Relaxed structures from a DFT study of Se on Si's site at the perfect screw dislocation in Si (Fd-3m)

They can include metastable forms and reference structures, such as a clean host or a free molecule. Learned potentials proposed many of the starting structures, and made any amorphous part.

The defect in the dipole's cell (SeSi575), relaxed in r2SCAN:
576
Lattice="20.3435 -18.8596 1.9249 19.8426 18.8596 -1.9245 0 0 15.3992" pbc="T T T"
Si 28.887 9.814 -0.954
Si 13.285 8.965 -0.688
Si 26.653 9.074 -0.73
Si 13.281 6.61 -0.625
Si 15.504 9.773 -0.551
Si 24.412 13.008 -0.574
Si 17.762 5.877 -0.461
Si 24.435 5.928 -0.53
Si 19.972 9.041 -0.491
Si 22.194 9.845 -0.533
Si 15.504 12.13 -0.518
Si 22.188 12.204 -0.483
Si 19.98 6.684 -0.449
Si 17.722 12.934 -0.443
Si 17.789 3.523 -0.322
Si 17.701 15.289 -0.313
Si 19.913 16.104 -0.292
Si 13.57 -0.452 0.047
Si 15.734 0.366 -0.031
Si 39.062 0.385 0.009
Si 19.852 18.456 -0.045
Si 5.598 0.438 0.079
Si 28.783 0.533 0.287
Si 24.645 -3.497 0.395
Si 13.504 -2.81 0.359
Si 5.491 2.783 0.36
Si 34.521 3.467 0.389
Si 26.869 -2.693 0.541
Si 32.303 2.647 0.511
Si 11.318 -3.701 0.644
Si 7.722 3.506 0.61
Si 11.304 -6.02 0.719
Si 7.714 5.88 0.706
Si 29.145 -6.671 0.841
Si 30.011 6.67 0.847
Si 29.148 -9.035 0.921
Si 30.017 9.028 0.924
Si 9.053 -6.686 1.046
Si 9.928 9.015 0.973
Si 9.928 6.652 1.051
Si 31.36 -5.901 1.187
Si 27.748 3.686 1.247
Si 27.76 6.005 1.173
Si 12.163 9.761 1.193
Si 25.544 9.849 1.243
Si 31.352 -3.526 1.282
Si 12.204 2.679 1.348
Si 14.409 5.846 1.346
Si 25.543 12.213 1.303
Si 6.765 -2.666 1.377
Si 16.631 6.646 1.439
Si 23.321 6.709 1.406
Si 16.625 9.003 1.391
Si 23.316 9.066 1.375
Si 18.846 9.807 1.433
Si 14.381 12.912 1.394
Si 4.546 -3.488 1.5
Si 33.584 -2.804 1.531
Si 25.562 2.796 1.53
Si 14.424 3.487 1.49
Si 21.102 5.905 1.482
Si 18.838 12.163 1.476
Si 21.056 12.968 1.466
Si 10.286 -0.551 1.602
Si 18.913 2.737 1.636
Si 21.124 3.549 1.615
Si 21.029 15.322 1.605
Si 33.472 -0.459 1.809
Si 25.498 0.438 1.841
Si 23.334 -0.379 1.916
Si 2.198 0.415 1.905
Si 12.404 0.355 1.882
Si 18.987 0.387 1.903
Si 35.697 0.358 1.91
Si 16.781 -0.429 1.952
Si 6.678 -0.342 2.027
Si 19.156 -16.121 2.181
Si 21.369 -15.314 2.197
Si 21.279 -3.532 2.209
Si 16.829 -2.78 2.186
Si 19.092 -6.666 2.335
Si 14.618 -3.587 2.289
Si 23.491 -2.721 2.257
Si 35.652 2.702 2.264
Si 4.366 3.569 2.286
Si 21.366 -12.956 2.363
Si 16.871 -12.228 2.381
Si 23.581 -12.157 2.413
Si 16.838 -9.875 2.422
Si 14.627 -5.941 2.421
Si 21.315 -5.884 2.36
Si 14.646 -13.029 2.465
Si 23.588 -9.804 2.472
Si 19.006 -8.995 2.525
Si 25.793 -6.628 2.518
Si 10.154 -2.774 2.512
Si 12.406 -9.089 2.625
Si 25.804 -8.982 2.586
Si 12.414 -6.741 2.631
Si 28.04 -3.495 2.586
Si 31.15 3.482 2.556
Si 28.031 -5.863 2.706
Si 8.817 2.865 2.657
Si 31.147 5.847 2.697
Si 28.801 0.562 2.809
Si 8.711 0.558 2.932
Si 28.889 9.828 2.903
Si 7.933 -5.867 3.037
Si 11.061 5.849 3.045
Si 32.509 -6.748 3.11
Si 28.902 2.867 3.087
Si 26.66 9.074 3.147
Si 7.946 -3.499 3.155
Si 30.249 -2.771 3.228
Si 11.065 3.483 3.184
Si 13.284 6.636 3.231
Si 26.659 6.716 3.159
Si 13.278 8.998 3.168
Si 24.436 5.934 3.329
Si 15.505 9.781 3.3
Si 22.19 9.838 3.314
Si 15.497 12.137 3.332
Si 24.408 12.997 3.266
Si 34.712 -3.592 3.449
Si 17.755 5.869 3.387
Si 19.975 6.678 3.397
Si 19.969 9.034 3.356
Si 22.186 12.195 3.364
Si 17.716 12.941 3.409
Si 3.396 -2.719 3.481
Si 15.563 2.698 3.473
Si 17.778 3.513 3.524
Si 24.452 3.579 3.455
Si 17.694 15.297 3.541
Si 36.925 -2.786 3.552
Si 22.242 2.769 3.561
Si 19.905 16.107 3.563
Si 26.767 -0.339 3.712
Si 3.244 -0.378 3.82
Si 36.874 -0.432 3.783
Si 15.606 0.356 3.829
Si 22.29 0.419 3.83
Si 39.081 0.383 3.834
Si 19.833 18.457 3.829
Si 13.381 -0.459 3.929
Si 20.1 -0.4 3.857
Si 5.41 0.434 3.898
Si 32.497 0.355 3.856
Si 22.5 -16.095 4.103
Si 18.028 -15.35 4.14
Si 17.95 -3.563 4.124
Si 20.163 -2.752 4.106
Si 30.378 -0.548 4.137
Si 24.638 -3.485 4.243
Si 13.49 -2.804 4.209
Si 5.476 2.792 4.211
Si 34.516 3.486 4.25
Si 18.001 -12.994 4.282
Si 24.698 -12.937 4.343
Si 20.222 -12.19 4.279
Si 20.241 -9.836 4.33
Si 15.753 -6.726 4.331
Si 22.445 -6.654 4.307
Si 17.97 -5.922 4.265
Si 13.533 -12.242 4.438
Si 15.746 -9.081 4.374
Si 22.453 -9.012 4.362
Si 24.667 -5.847 4.399
Si 26.857 -2.664 4.363
Si 32.295 2.679 4.389
Si 26.919 -12.154 4.511
Si 13.526 -9.889 4.505
Si 26.925 -9.8 4.528
Si 11.258 -3.527 4.459
Si 7.661 3.682 4.496
Si 11.265 -5.901 4.556
Si 7.675 6.001 4.572
Si 29.15 -6.686 4.696
Si 30.015 6.652 4.688
Si 29.15 -9.044 4.772
Si 9.935 9.025 4.826
Si 30.013 9.015 4.769
Si 9.049 -6.668 4.904
Si 9.926 6.667 4.898
Si 31.402 -6.021 5.021
Si 27.8 5.885 5.037
Si 31.413 -3.702 5.095
Si 27.807 3.51 5.132
Si 12.163 9.777 5.072
Si 25.528 9.872 5.09
Si 6.774 -2.7 5.197
Si 12.214 2.649 5.226
Si 14.408 5.834 5.192
Si 16.626 9.001 5.238
Si 23.31 9.068 5.226
Si 25.53 12.225 5.156
Si 4.553 -3.506 5.337
Si 14.432 3.472 5.344
Si 21.094 5.908 5.332
Si 16.631 6.642 5.289
Si 23.312 6.711 5.257
Si 18.848 9.806 5.281
Si 18.842 12.163 5.322
Si 14.383 12.913 5.254
Si 21.062 12.971 5.313
Si 33.598 -2.813 5.379
Si 25.576 2.789 5.381
Si 21.04 15.328 5.45
Si 8.693 0.531 5.452
Si 18.905 2.738 5.482
Si 21.115 3.553 5.462
Si 33.662 -0.454 5.69
Si 6.575 -0.376 5.731
Si 18.967 0.386 5.73
Si 25.688 0.444 5.659
Si 16.778 -0.435 5.757
Si 23.463 -0.371 5.759
Si 2.197 0.412 5.804
Si 35.827 0.36 5.767
Si 12.302 0.324 5.876
Si 19.166 -16.127 6.025
Si 21.378 -15.319 6.048
Si 16.824 -2.785 6.029
Si 14.614 -3.594 6.135
Si 21.291 -3.526 6.063
Si 23.507 -2.713 6.115
Si 35.673 2.701 6.105
Si 4.361 3.572 6.14
Si 21.358 -12.964 6.187
Si 16.878 -12.215 6.228
Si 19.096 -9.046 6.237
Si 19.098 -6.692 6.193
Si 21.315 -5.882 6.206
Si 14.657 -13.017 6.324
Si 23.576 -12.157 6.259
Si 16.878 -9.858 6.275
Si 23.574 -9.802 6.295
Si 14.63 -5.949 6.261
Si 12.399 -9.09 6.448
Si 25.799 -9.016 6.425
Si 12.407 -6.733 6.433
Si 25.79 -6.654 6.36
Si 28.009 -3.5 6.408
Si 8.825 2.752 6.362
Si 31.12 3.481 6.434
Si 28.014 -5.867 6.548
Si 10.163 -2.882 6.505
Si 31.131 5.851 6.554
Si 30.358 -0.579 6.658
Si 28.885 9.815 6.746
Si 10.269 -0.577 6.781
Si 7.917 -5.863 6.896
Si 30.257 -2.885 6.935
Si 11.046 5.844 6.887
Si 32.504 -6.727 7.008
Si 7.915 -3.498 7.034
Si 11.033 3.477 7.006
Si 26.65 6.726 6.961
Si 13.287 8.965 7.012
Si 26.651 9.074 6.97
Si 28.912 2.758 7.079
Si 13.282 6.611 7.076
Si 15.505 9.773 7.15
Si 24.412 13.008 7.126
Si 17.762 5.878 7.239
Si 24.435 5.928 7.17
Si 19.972 9.041 7.209
Si 22.193 9.845 7.167
Si 15.504 12.13 7.182
Si 22.188 12.204 7.217
Si 34.709 -3.593 7.304
Si 3.416 -2.723 7.323
Si 15.579 2.708 7.329
Si 24.446 3.574 7.299
Si 19.979 6.685 7.25
Si 17.722 12.934 7.257
Si 36.919 -2.784 7.413
Si 22.234 2.769 7.402
Si 17.789 3.524 7.378
Si 17.701 15.289 7.387
Si 19.913 16.103 7.408
Si 32.393 0.322 7.561
Si 22.287 0.416 7.634
Si 13.57 -0.452 7.747
Si 3.374 -0.38 7.676
Si 20.08 -0.401 7.683
Si 26.664 -0.37 7.706
Si 36.872 -0.434 7.681
Si 15.734 0.367 7.669
Si 39.062 0.383 7.708
Si 19.853 18.455 7.653
Si 5.598 0.439 7.777
Si 22.493 -16.095 7.961
Si 18.041 -15.342 7.983
Si 17.945 -3.564 7.974
Si 20.155 -2.751 7.95
Si 28.783 0.533 7.986
Si 18.014 -12.989 8.123
Si 20.231 -12.182 8.114
Si 22.443 -6.662 8.15
Si 17.967 -5.92 8.108
Si 24.646 -3.503 8.096
Si 13.504 -2.812 8.06
Si 5.49 2.782 8.056
Si 34.523 3.469 8.086
Si 24.695 -12.933 8.195
Si 20.231 -9.829 8.156
Si 15.75 -9.082 8.214
Si 22.448 -9.018 8.198
Si 15.747 -6.725 8.183
Si 24.665 -5.861 8.243
Si 26.867 -2.694 8.24
Si 32.304 2.647 8.21
Si 13.521 -12.231 8.288
Si 13.521 -9.867 8.348
Si 11.319 -3.701 8.344
Si 7.721 3.507 8.308
Si 26.908 -12.132 8.406
Si 26.914 -9.782 8.398
Si 11.306 -6.02 8.418
Si 7.714 5.882 8.403
Si 29.146 -6.671 8.541
Si 30.012 6.67 8.545
Si 29.148 -9.035 8.62
Si 30.019 9.028 8.62
Si 9.054 -6.686 8.745
Si 9.929 9.016 8.671
Si 9.928 6.652 8.75
Si 31.36 -5.901 8.887
Si 27.747 3.685 8.946
Si 27.761 6.005 8.872
Si 12.164 9.761 8.893
Si 25.543 9.849 8.942
Si 31.352 -3.526 8.982
Si 12.205 2.68 9.047
Si 14.41 5.847 9.046
Si 25.544 12.214 9.003
Si 6.764 -2.666 9.077
Si 16.632 6.647 9.139
Si 23.321 6.708 9.106
Si 16.626 9.003 9.09
Si 23.316 9.066 9.075
Si 18.846 9.807 9.133
Si 14.381 12.912 9.094
Si 4.546 -3.489 9.199
Si 33.584 -2.804 9.231
Si 25.562 2.797 9.229
Si 14.425 3.489 9.19
Si 21.101 5.905 9.182
Si 18.838 12.162 9.176
Si 21.056 12.968 9.166
Si 10.287 -0.551 9.302
Si 18.912 2.738 9.336
Si 21.124 3.549 9.314
Si 21.029 15.322 9.305
Si 33.472 -0.459 9.508
Si 25.498 0.438 9.54
Si 23.334 -0.379 9.616
Si 2.201 0.411 9.603
Si 12.405 0.355 9.582
Si 18.987 0.389 9.602
Si 35.697 0.358 9.608
Si 16.78 -0.428 9.65
Si 6.678 -0.341 9.725
Si 19.159 -16.125 9.877
Si 21.371 -15.311 9.899
Si 21.28 -3.537 9.908
Si 16.83 -2.779 9.883
Si 21.354 -12.956 10.027
Si 19.093 -6.7 10.039
Si 21.309 -5.89 10.047
Si 14.62 -3.588 9.99
Si 23.49 -2.721 9.955
Si 35.652 2.701 9.962
Si 4.366 3.569 9.982
Si 16.877 -12.222 10.068
Si 23.569 -12.149 10.107
Si 16.874 -9.866 10.122
Si 23.574 -9.792 10.135
Si 19.091 -9.055 10.077
Si 14.632 -5.943 10.119
Si 14.654 -13.028 10.162
Si 25.794 -6.628 10.213
Si 10.155 -2.774 10.212
Si 12.41 -9.089 10.319
Si 25.792 -8.983 10.278
Si 12.416 -6.74 10.33
Si 28.04 -3.495 10.285
Si 31.15 3.481 10.255
Si 28.03 -5.863 10.404
Si 8.818 2.865 10.354
Si 31.147 5.846 10.396
Si 28.801 0.561 10.508
Si 8.711 0.559 10.63
Si 28.891 9.828 10.6
Si 7.934 -5.867 10.736
Si 11.061 5.849 10.743
Si 32.509 -6.748 10.809
Si 28.902 2.867 10.785
Si 26.661 9.074 10.846
Si 7.946 -3.498 10.855
Si 30.249 -2.771 10.928
Si 11.065 3.483 10.883
Si 13.285 6.636 10.931
Si 26.659 6.716 10.858
Si 13.278 8.998 10.868
Si 24.436 5.933 11.029
Si 15.504 9.781 11
Si 22.19 9.838 11.014
Si 15.497 12.137 11.031
Si 24.408 12.998 10.966
Si 34.712 -3.591 11.148
Si 17.756 5.87 11.087
Si 19.975 6.678 11.097
Si 19.969 9.034 11.056
Si 22.186 12.195 11.064
Si 17.716 12.941 11.109
Si 3.396 -2.72 11.181
Si 15.563 2.699 11.171
Si 17.778 3.514 11.224
Si 24.451 3.579 11.154
Si 17.693 15.298 11.241
Si 36.925 -2.786 11.252
Si 22.241 2.77 11.26
Si 19.905 16.108 11.263
Si 26.766 -0.339 11.411
Si 3.244 -0.379 11.519
Si 36.874 -0.431 11.482
Si 15.607 0.358 11.527
Si 22.289 0.419 11.529
Si 39.082 0.382 11.532
Si 19.832 18.458 11.529
Si 13.382 -0.459 11.628
Si 20.099 -0.399 11.556
Si 5.41 0.433 11.598
Si 32.497 0.355 11.556
Si 22.501 -16.1 11.795
Si 18.028 -15.351 11.834
Si 17.95 -3.561 11.822
Si 20.162 -2.75 11.802
Si 30.378 -0.548 11.836
Si 17.969 -5.919 11.948
Si 24.637 -3.484 11.941
Si 13.49 -2.803 11.908
Si 5.477 2.792 11.908
Si 34.514 3.484 11.947
Si 18.003 -12.996 11.969
Si 24.696 -12.938 12.028
Si 20.224 -12.19 11.957
Si 20.239 -9.837 11.986
Si 22.452 -9.011 12.04
Si 15.754 -6.725 12.034
Si 22.443 -6.653 11.995
Si 13.534 -12.242 12.132
Si 15.75 -9.081 12.055
Si 24.665 -5.846 12.093
Si 26.857 -2.665 12.062
Si 32.293 2.679 12.089
Si 26.917 -12.152 12.206
Si 13.528 -9.889 12.202
Si 26.918 -9.798 12.217
Si 11.259 -3.526 12.159
Si 7.662 3.682 12.194
Si 11.266 -5.901 12.255
Si 7.674 6.001 12.268
Si 29.149 -6.686 12.394
Si 30.016 6.652 12.387
Si 29.146 -9.044 12.468
Si 9.931 9.024 12.524
Si 30.014 9.015 12.466
Si 9.05 -6.668 12.603
Si 9.925 6.666 12.596
Si 31.401 -6.021 12.72
Si 27.8 5.885 12.736
Si 31.413 -3.702 12.795
Si 27.808 3.51 12.831
Si 12.16 9.777 12.77
Si 25.53 9.872 12.789
Si 6.774 -2.699 12.898
Si 12.214 2.649 12.925
Si 14.409 5.834 12.892
Si 16.626 9.001 12.938
Si 23.311 9.067 12.925
Si 25.531 12.225 12.855
Si 4.552 -3.505 13.037
Si 14.432 3.471 13.043
Si 21.095 5.908 13.031
Si 16.631 6.642 12.989
Si 23.313 6.711 12.957
Si 18.848 9.806 12.981
Si 18.842 12.163 13.022
Si 14.383 12.913 12.954
Si 21.063 12.971 13.013
Si 33.598 -2.813 13.079
Si 25.576 2.788 13.08
Si 21.04 15.328 13.15
Si 8.693 0.531 13.151
Si 18.904 2.739 13.181
Si 21.115 3.553 13.161
Si 33.662 -0.454 13.389
Si 6.575 -0.375 13.431
Si 18.966 0.388 13.428
Si 25.688 0.443 13.358
Si 16.777 -0.432 13.454
Si 23.461 -0.371 13.457
Si 2.197 0.413 13.503
Si 35.828 0.36 13.467
Si 12.303 0.324 13.575
Si 19.165 -16.126 13.72
Si 21.379 -15.327 13.743
Si 16.823 -2.781 13.724
Si 19.005 -8.994 13.789
Si 14.614 -3.592 13.834
Si 21.289 -3.521 13.761
Si 23.508 -2.711 13.813
Si 35.667 2.701 13.805
Si 4.364 3.568 13.84
Si 21.371 -12.967 13.853
Si 16.872 -12.223 13.913
Si 19.094 -6.661 13.895
Si 21.317 -5.878 13.895
Si 14.65 -13.019 14.023
Si 23.586 -12.165 13.955
Si 16.841 -9.871 13.977
Si 23.585 -9.813 13.957
Si 14.627 -5.946 13.96
Si 12.4 -9.088 14.144
Si 25.806 -9.011 14.125
Si 12.405 -6.731 14.133
Si 25.787 -6.651 14.056
Si 28.008 -3.5 14.106
Si 8.825 2.752 14.062
Si 31.12 3.481 14.135
Si 28.013 -5.866 14.246
Si 10.163 -2.882 14.204
Si 31.129 5.851 14.255
Si 30.358 -0.578 14.358
Si 10.269 -0.576 14.48
Si 7.917 -5.863 14.595
Si 30.257 -2.885 14.634
Si 11.045 5.844 14.586
Si 32.503 -6.727 14.707
Si 7.916 -3.498 14.734
Si 11.032 3.477 14.705
Si 26.65 6.726 14.66
Si 28.912 2.758 14.778
Si 34.709 -3.593 15.004
Si 3.415 -2.721 15.024
Si 15.579 2.707 15.029
Si 24.447 3.573 14.998
Si 36.919 -2.783 15.113
Si 22.235 2.768 15.101
Si 32.393 0.322 15.261
Si 22.286 0.415 15.333
Si 3.373 -0.377 15.378
Si 20.079 -0.4 15.381
Si 26.664 -0.37 15.406
Si 36.871 -0.433 15.382
Si 20.154 -2.751 15.649
Si 22.495 -16.092 15.659
Si 18.042 -15.348 15.681
Si 17.941 -3.555 15.67
Si 17.982 -12.99 15.823
Si 20.235 -12.349 15.813
Si 22.438 -6.633 15.85
Si 17.957 -5.911 15.805
Si 24.699 -12.936 15.896
Se 20.227 -9.824 15.856
Si 15.736 -9.077 15.915
Si 22.628 -8.964 15.9
Si 15.74 -6.72 15.883
Si 24.672 -5.859 15.943
Si 13.52 -12.23 15.988
Si 26.913 -12.134 16.106
Si 13.511 -9.867 16.051
Si 26.914 -9.784 16.1
